At the DFT-PBEsol level, Ba2Hg3Ga in Pmm2 (remark: doubtful) shows a density of states within about 0.2 eV of the Fermi level of 0.565 states/eV per atom.
According to hybrid DFT (HSE06), tetragonal AlHg2LiSe4 in I-4 (+3% (110) biaxial strain, out-of-plane dimension fixed) has a calculated band gap of 1.6 eV.
At the SevenNet-0 (machine-learned potential) level, orthorhombic Y5SbP4 in Immm (shear strain of +4.5% between the [010] and [001] directions) shows an energy relative to the unstrained cell of 3.514 meV/atom and a shear stress of 1.019 GPa.
At the DFT-PBEsol level, tetragonal Mo5TiGe2 in P-4m2 shows an energy of formation of -0.3 eV per atom.